## TaZr₂HfSi₄ in Pmm2, No. 25
PBEsol results
formation energy: -0.51 eV atom⁻¹